1. aqueous reaction of water with the SnO2 model cluster Sn(OH)3-OSn(OH)3 that breaks the Sn–O bond, model with 2 extra explicit waters, bond hydrolysis in pure water: LC-ωPBE-D3(BJ)/SMD//B3LYP-D4 (remark: this method missed its lab check; the change with temperature is unreliable; rough, as its top isn't a saddle; the metal has fewer neighbors than in many solids, so may react far more easily than its film; the metal may hold too few waters; ωB97M-V's barriers on metals are below measured ones; forms with a further bridge, which can be much lower, were left out) log10 of the Eyring rate constant per bond (s⁻¹) in pure water at 80 °C 6.7, log10 of the Eyring rate constant per bond (s⁻¹) in pure water at 160 °C 7.8
2. the reaction [CH3][N]1[Si]2[N]([CH3])[C]12[CH3]* → cyclo[C(CH3)(NCH3)N(CH3)Si]* on Ir(111): optB88-vdW//rev-vdW-DF2 (remark: not checked against measurements) energy change of the surface reaction, each species adsorbed on its own 0.62 eV
3. SiH3(NMe2) adsorbed on aminated monoclinic HfO2(001), with 3.8 bridging NH2 and 3.8 bridging OH per nm², coverage 0.95 per nm², intact: r2SCAN+rVV10 (remark: the surface is metastable, as it has a lower form) surface deformation energy 0.05 eV, deformation energy of the adsorbate 0.02 eV, interaction energy of the strained adsorbate and surface in the distortion/interaction analysis -0.66 eV, E_ads,nl (nonlocal dispersion part of the adsorption energy) -0.34 eV
4. the gas-phase dissociative ionization e⁻ + SiHCl → SiH + Cl⁺ + 2 e⁻: B2GP-PLYP-D3(BJ)//ωB97X-D3(BJ) (remark: not checked against measurements) thermodynamic threshold (T = 0 K) 17.24 eV
5. zinc-blende GaAs (space group F-43m), Sn on As's site, charge -1, atom: Ga with 3 As at 2.46 Å and 1 Sn at 2.53 Å, 2.5 Å from the defect: PBEsol ΔSCF on r2SCAN geometries (remark: such values missed their lab check, which had only other elements; one k-point can split like atoms by about 0.3 eV) change in gallium 2p binding energy from its perfect-crystal value -0.61 eV
6. Si0.5Ge0.5(100)(2×1) with two H per dimer (one on each atom), etch step (*Ge)2(*GeH)SiH + HF(g) → (*Ge)(*GeH)SiHF + *GeH (HF breaking the Si-Ge back bond), Si site with initial bond lengths Si-H 1.49 Å and Si-Ge 2.38, 2.39, 2.45 Å, breaking the 2.39 Å bond, 1.22 nm² cell: HSE06-D3(BJ)//r2SCAN+rVV10 with a ωB97M-V cluster correction (remark: r2SCAN+rVV10 missed its lab check on barriers; one random arrangement of the alloy) forward barrier from the adsorbed state 1.75 eV, TS energy relative to isolated reactants 1.56 eV, ΔE‡_rev 2.04 eV, overall energy barrier (largest rise from any state to a later one) 1.75 eV
7. clean TiN(100) surface, ordered monolayer of the phosphonic acid C6H7O3P (R-PO(OH)2 → RPO3H* + ½ H2, R = phenyl), 4.48 × 10¹⁴ molecules/cm², 2 per cell: r2SCAN+rVV10 on rev-vdW-DF2 geometries (remark: not checked against measurements) average reaction energy per adsorbate (uncoated surface and gas as reference, negative = favourable) -3.63 eV, bare-surface work function Φ0 2.79 eV
8. dissociative attachment (e + Mo(OH) → OH⁻ + Mo, gas phase): CCSD(T)//ωB97X-D3(BJ) (remark: not checked against measurements) thermodynamic threshold (T = 0 K) 1.80 eV
9. yttrium-doped ZrO2 in the polar Pca2_1 phase, Y on 6.25% of cation sites with compensating V_O on 1.56% of O sites, (111) film biaxially strained by -1%, one Zr30Y2O63 SQS, P reversal in 32 f.u., lowest path found, path unconstrained: HSE06 on r2SCAN+rVV10 geometries calculated band-gap energy (at the transition state) 5.2 eV
10. gaseous bromine (Br2), Br atom (bonded to Br; one of 2 alike), single molecule in vacuum: r2SCAN+rVV10 d(Br–Br) 2.29 angstrom
11. amorphous In-Ga-Zn oxide (In:Ga:Zn = 1:3:6), mean spectrum of 8 random O atoms, defect-free, quenched sample 4, 1 eV broadening, energy scale calibrated to ZnO's measured peak: LAK with a full core hole on r2SCAN geometries (remark: such values missed their lab check; a learned potential made the glass) O K-edge onset energy (σ = 0.25 Mb) 532.08 eV, center of gravity of the O K-edge absorption from 528 to 548 eV 538.53 eV, photon energy hν of the single maximum in the O K-edge photoabsorption cross-section 535.4 eV
12. Si(CH3)2* on Mo(110): RPBE//rev-vdW-DF2 (remark: the same calculation in rev-vdW-DF2 missed its lab check) formation energy relative to CH4(g), SiH4(g) and H2(g) 0.24 eV
13. wurtzite-type AlN with boron on 25% of the cation sites, filling adjoining basal planes sequentially, fully relaxed Al36B12N48 supercell: DFT (LDA) (remark: not checked against measurements) unit-cell dimension a 3.074 angstrom, c lattice parameter 4.699 angstrom
14. the reaction WO2Cl2* + SiCl3* → WO2Cl* + SiCl4* on Si-terminated tetragonal WSi2(112): optB88-vdW//rev-vdW-DF2 (remark: the same calculation in rev-vdW-DF2 missed its lab check; a lower path, on which other bonds change too, may exist; a much lower path may exist; further bonds break past the saddle) energy barrier measured from the isolated adsorbed reactants 1.51 eV
15. isolated neutral Ti–Ge diatomic system, state: lowest found, energy reference: free atoms: scalar-relativistic r2SCAN (remark: not checked against measurements) two-body interaction energy at 0.25 Å separation 7669.7 eV, two-body interaction energy at 0.3 Å separation 4973.4 eV, two-body interaction energy at 0.35 Å separation 3412.8 eV, two-body interaction energy at 0.4 Å separation 2439.3 eV, two-body interaction energy at 0.45 Å separation 1712.3 eV, two-body interaction energy at 0.5 Å separation 1214.8 eV
16. third transition state in the aqueous cleavage of the Ge-O bond of Ge(OH)3-OSiH3 (a cluster model of SiGe's oxide) by HF with H3O⁺, 3 further explicit waters, etchant at 1 mol/L, its parts already together, associative path; at this point: Ge-O breaks: ωB97M-V/SMD//B3LYP-D4 Wiberg index of the scissile Ge–O bond to the leaving group 0.09, central Ge atomic charge (IAO) 1.84 e, leaving-oxygen IAO charge -0.89 e
17. amorphous In-Ga-Zn oxide (In:Ga:Zn = 3:1:1), O atom (of those within 4 Å) whose 1s level changes most at an O vacancy (charge +2): r2SCAN ΔSCF (remark: not checked against measurements; a learned potential made the glass; without the cell's charged background, about 0.2 eV higher per unit of positive charge; some sites aren't minima in HSE06; some sites include a lasting rearrangement of the glass) O 1s core-level shift (CLS) averaged over 16 sites and referenced to the mean O binding energy in the defect-free film 0.44 eV, minimum ΔEB(O 1s) over 16 sites, referenced to the mean for O in the defect-free film -0.32 eV, O 1s core-level binding energy shift relative to the O average in the defect-free film (maximum over 16 sites) 1.05 eV, O 1s XPS binding energy shift from the oxygen average of the defect-free film, mean of the 3 sites coordinated to 2 In and 1 Ga 0.57 eV, mean O 1s core-level binding-energy shift over the 3 sites bonded to 3 In (relative to the O mean in the defect-free film) 0.15 eV
18. substitutional defect Cu_S in an unsupported 2H-MoS2 sheet one monolayer thick: rev-vdW-DF2 most stable charge state for EF at midgap 0.00 e
19. methylated amorphous SiO2 as a model for SiOCH, with 2.8 Si–CH3 nm⁻² and 1.4 OH nm⁻², bis(2,4-dimethylpentadienyl)ruthenium adsorbed on a full inhibitor layer of bis(dimethylamino)dimethylsilane (bound by SiMe2(NMe2)2 + H* → SiC4H12N* + C2H7N; 0.7 per nm²), 1.45 nm² periodic slab model: optB88-vdW//r2SCAN+rVV10 (remark: not checked against measurements; one patch of a glass that a learned potential made; the slab may have a lower form) energy change on adsorption of the intact molecule (negative if bound) -0.99 eV
20. polar orthorhombic (Pca21) HfO2 with Ce on 12.5% of the cation sites, (111) film at 0% biaxial strain, one quasi-random Hf28Ce4O64 cell: r2SCAN+rVV10 (remark: not checked against measurements) calculated band-gap energy (counting any defect levels) 2.3 eV
21. monoclinic zirconia, C_O–C_O, charge 0, at a 4-fold site of O and a 3-fold site of O, C1 symmetry, local vibrational mode: the only one, mainly a stretch of C-C: PBEsol at r2SCAN's lattice (remark: its lab check passed, but had no case like this) harmonic wavenumber ν̃ 1348 cm⁻¹
22. Os2Al3 (space group I4/mmm): DFT-r2SCAN (remark: not checked against measurements) G/A (ballistic) across (001) 0.231 ×10¹⁵ S/m², G/A (ballistic) across (100) 0.535 ×10¹⁵ S/m², G/A (ballistic) across (110) 0.561 ×10¹⁵ S/m², G/A (ballistic) across (101) 0.526 ×10¹⁵ S/m², G/A (ballistic) across (111) 0.557 ×10¹⁵ S/m², orientation-averaged ballistic conductance per unit area 0.470 ×10¹⁵ S/m²
23. 5-coordinated surface site of GaF3 (01-12), ligand transfer F* + Si(CH3)4 → CH3* + SiF(CH3)3, which hands CH3 to a top Ga atom (originally bonded to 5 F), in-plane supercell area: 2.01 nm2: HSE06-D3(BJ)//r2SCAN+rVV10 (remark: r2SCAN+rVV10 missed its lab check on barriers) activation energy Ea, referenced to the adsorbed state 0.80 eV, transition state energy with respect to the separated reactants -0.18 eV, reverse activation barrier relative to the adsorbed products 1.26 eV, effective barrier including desorption, defined as the largest rise from any state to a later state 1.39 eV
24. amorphous In-Ga-Zn oxide (In:Ga:Zn = 1:2:1), O atom (neighbours Ga at 1.87 Å (which has 5 O), Zn at 1.97 Å (3 O), Zn at 2.04 Å (4 O), In at 2.40 Å (6 O); 2.4 Å from the defect) at an O vacancy (charge 0; the missing O was bonded to 1 Ga and 3 Zn; nearest metals Zn at 1.5 Å, Zn at 1.6 Å, Zn at 1.6 Å, Ga at 2.7 Å and In at 3.5 Å): LAK ΔSCF on r2SCAN geometries (remark: not checked against measurements; a learned potential made the glass) O 1s chemical shift in binding energy, referenced to the average of all O sites in the defect-free film -0.57 eV
25. the fifth transition state in the aqueous cleavage of the Si-N bond of Si(NH2)2(OH)-NHSiH3 (a cluster model of silicon nitride) by water (helped by NH3), 3 further explicit waters, etchant at 1 mol/L, associative path; at this point: Si-N breaks: B3LYP-D4/C-PCM distance between the central Si and the leaving N 2.373 angstrom, absolute value of the imaginary frequency 131 cm⁻¹
26. wurtzite AlN doped with 16.7% Y on the cation sites, with the dopants aligned in continuous columns along the c axis, fully relaxed Al40Y8N48 supercell: DFT-r2SCAN longitudinal sound velocity v33^D 9.69 km/s
27. interstitial F in amorphous In-Zn oxide (In:Zn = 1:2), mean over sites, Fermi level at the conduction band minimum, against ½F2: HISS (remark: a learned potential made the glass; not checked against measurements) ΔEf (charge -1) -3.57 eV
28. InGaZnO4 in the amorphous phase, O atom (bonded to 2 Ga and 1 Zn; 3.28 Å from the defect) at an O vacancy holding one H (charge +1; as H on metal; the missing O was bonded to 1 In, 1 Ga and 1 Zn; nearest metals Zn at 2.0 Å, Ga at 2.0 Å, In at 2.5 Å, Ga at 2.7 Å and Ga at 3.1 Å): DFT-r2SCAN (remark: such values missed their lab check; a learned potential made the glass) C_Q(¹⁷O) 6.13 MHz, quadrupole asymmetry parameter η 0.21
29. amorphous In-Ga-Zn oxide (In:Ga:Zn = 4:2:3), O atom (bonded to 4 In; 3.58 Å from the defect) at an O vacancy holding one H (charge +1; as H on metal; the missing O was bonded to 1 In, 1 Ga and 1 Zn; nearest metals Ga at 2.0 Å, Zn at 2.0 Å, In at 2.2 Å, In at 3.2 Å and In at 3.3 Å): HSE06 on r2SCAN geometries (remark: such values missed their lab check; a learned potential made the glass; includes a lasting rearrangement of the glass) C_Q(¹⁷O) 2.02 MHz
30. AlN(10-10), with one NH2 on each top Al and one H on each top N, band of the scissor of NH2 bonded to Al and Hf (one mode per cell) at the reacting site after the step N-H* + Hf(NMe2)4 → N-Hf(NMe2)3* + HNMe2, 0.9 nm² cell: DFT-PBEsol (remark: the product may have lower forms) band position (harmonic approximation) 1517 cm⁻¹
31. Ru(CH3)(CO)* on Ru(0001): rev-vdW-DF2 (remark: some starts fell apart, so it may be short-lived) q_Bader(ads) -0.29 e, work function change upon adsorption at one adsorbate per 1.02 nm² -0.06 eV, harmonic ν_max of the adsorbate 2984 cm⁻¹
32. bare W(110) versus methylated amorphous SiO2 (a model of SiOCH), with 2.8 Si-CH3 and 1.4 OH per nm², initial uptake of tetrakis(dimethylamido)hafnium after the inhibitor acetic acid (100 Pa; a full layer wherever it stays), precursor at 10 Pa: transition-state theory on r2SCAN+rVV10 (no better than guessing on published processes) (remark: this method missed its lab check on sticking probabilities; first steps on ideal surfaces, not a film's selectivity; one patch of a glass that a learned potential made; the slab may have a lower form; this approach missed its lab check on selectivity; uptake on SiOCH is rough; uptake on W(110) is rough) log10 of the relative uptake rate on W(110) versus SiOCH at 150 °C -25.8, log10 of the relative uptake rate on W(110) versus SiOCH at 250 °C -21.1, log10 of the relative uptake rate on W(110) versus SiOCH at 350 °C -17.9